Calculated properties

1. WCoCuAl (P4mm), +2% uniaxial strain along [100], other dimensions held: PBEsol DOS near EF (about ±0.2 eV) 0.582 states/eV per atom, average electron speed at the Fermi level 3.508 10⁵ m/s, strain energy per atom 4.724 meV/atom, longitudinal stress in uniaxial tension (+) or compression (−) 6.030 GPa
2. TaTiSiGe (Pmmm), uniaxial [100] strain of +2%, laterally clamped: PBE DOS near EF (about ±0.2 eV) 0.504 states/eV per atom, strain energy per atom 4.559 meV/atom, longitudinal stress in uniaxial tension (+) or compression (−) 4.841 GPa
3. ZnGeN2 (P-6m2): LDA (remark: doubtful) DOS near EF (about ±0.2 eV) 0.311 states/eV per atom
4. Li2FeO2 (P-3m1): PBE DOS near EF (about ±0.2 eV) 0.336 states/eV per atom, spin polarization near the Fermi level -100 %, maximum spin magnetic moment on a single atom 3.413 μB